DFT results

GaAs(110) surface without adsorbates, reaction Sb(CH3)3(g) → Sb(CH3)2* + CH3* (dissociative adsorption; Sb(CH3)2 goes to the As atom and CH3 to the Ga atom) at two bonded surface atoms (bare Ga and bare As), 1.35 nm² slab cell / r2SCAN+rVV10 / Bader atomic charge Q(As) of the reacting atom in the transition-state structure -0.77 e / Bader atomic charge Q(Ga) of the reacting atom in the transition-state structure 0.87 e / Bader atomic charge Q(Sb) of the reacting atom in the transition-state structure 1.16 e / Bader atomic charge Q(C) of the reacting atom in the transition-state structure -0.48 e